With HSE06, we obtain for VTa4C5 (I4/mmm) a density of electronic states g(E) within roughly 0.4 eV on either side of the Fermi level of 0.335 states/eV per atom.

Calculations on RuUB4 (Cmmm) with PBEsol yield a density of electronic states g(E) within roughly 0.4 eV on either side of the Fermi level of 0.923 states/eV per atom.

Calculations on a TlI3(010) slab (Pnma) (12.4 Å slab) with PBEsol yield a calculated energy band gap of 1.49 eV.

Calculations on an AlSc5N6(010) slab (Cmmm) (6.6 Å slab) with vdW-DF3-opt2 yield a calculated energy band gap of 0.56 eV.

Calculations on the Sr_Pd^{0} defect (7-fold site) in AuPd8Sr3 (C2/m) (36 atoms/cell) with r²SCAN yield an average outward movement of the atoms coordinating the defect site of 0.115 angstrom and a max. displacement of host atoms of 0.354 angstrom.

Calculations on a (101) slab of Cu3AgPd2 (≈8-Å-thick layer, film plane {310} in the underlying cubic frame, outermost Cu exchanged for Au) with HISS yield a density of electronic states g(E) within roughly 0.2 eV on either side of the Fermi level of 0.180 states/eV per atom.

With r2SCAN+rVV10, we obtain for TiRhAs (Pnma) (remark: doubtful: the average over energy may be far from the value at the Fermi level itself, and can even change the other way) a density of electronic states g(E) within roughly 0.4 eV on either side of the Fermi level of 0.405 states/eV per atom.

With r2SCAN+D3(BJ), we obtain for the V_S^{0} defect (site 3 of 7) in Mo3TiS7Se (Pm) (24 atoms/cell) a density of electronic states g(E) within roughly 0.4 eV on either side of the Fermi level of 0.209 states/eV per atom.

Calculations on the Ru_Al^{0} defect (site 1 of 3) in Al5FeRu4 (P4/mmm) (vs. pure elements, 40 atoms/cell) with SevenNet-0 (machine-learned potential) yield a defect formation enthalpy ΔH_f of 2.02 eV.

With PBEsol, we obtain for a corundum-type V2O3(10-11) slab (R-3c) (7.9 Å slab) a net spin moment of 0.07 μB/atom.

With AM05, we obtain for the As_Sb defect in Pd2ZrSb (P63/mmc) (1-in-8 replacement) a density of electronic states g(E) within roughly 0.4 eV on either side of the Fermi level of 0.562 states/eV per atom.

With LDA, we obtain for Al2InN3 (Cc) (remark: doubtful: it includes the strain energy of another functional's geometry) an E_f of -1.19 eV/atom.

With TASK, we obtain for an IrNa2O4(001) slab (C2/m) (5.2 Å slab) a net spin moment of 0.14 μB/atom.

With HSE06, we obtain for the H_i^{0} defect in OsScGe (P-62m) (27 atoms/cell) a density of electronic states g(E) within roughly 0.4 eV on either side of the Fermi level of 0.204 states/eV per atom.

With vdW-DF3-opt1, we obtain for a La3Si2C2(100) slab (I4/mmm) (5.7 Å slab) a WF of 3.45 eV.

With r²SCAN, we obtain for the V_Cl^{0} defect (2-fold site) in KGeCl3 (P-1) (vs. pure elements, 30 atoms/cell) a defect formation enthalpy ΔH_f of 3.12 eV.